When Cl at the Σ5 (001) twist grain boundary in fcc Ir (substituting for Ir, 1.35 solute atoms per nm²) is calculated with PBEsol with spin–orbit coupling + Landauer transport (remark: the same calculation in r2SCAN missed its lab check on pure metals' clean boundaries; may not be converged), the change in specific resistance relative to the clean grain boundary is 0.062 fΩ m², the specific resistance is 0.673 fΩ m², the mean electron reflectivity is 56.4 % and the area-normalized Landauer conductance is 0.8379 ×10¹⁵ S/m².
We ran PBEsol + Landauer transport on the Σ7 (321) symmetric tilt boundary about [-111] in CsCl-type NiAl with copper in place of aluminum (solute coverage 3.26 atoms/nm²) (remark: the same calculation in r2SCAN missed its lab check on pure metals' clean boundaries; may not be converged) and found that its change in specific resistance relative to the clean grain boundary is 0.074 fΩ m², its specific resistance is 0.784 fΩ m², its mean electron reflectivity is 45.1 % and its area-normalized Landauer conductance is 0.5758 ×10¹⁵ S/m².